Computed values

compound & symmetry & case & theory & result \\
\hline
PdPbBi & I4mm & +0.5% biaxial strain in the (001) plane & optB88-vdW & total density of states (TDOS) at E_F 0.437 states/eV per atom; average v_F 8.346 10⁵ m/s; E_strain 0.376 meV per atom; average in-plane stress (tensile positive) 0.447 GPa \\
MoTi & Cmmm & at 12 GPa & rVV10 & total density of states (TDOS) at E_F 1.096 states/eV per atom; average v_F 4.750 10⁵ m/s \\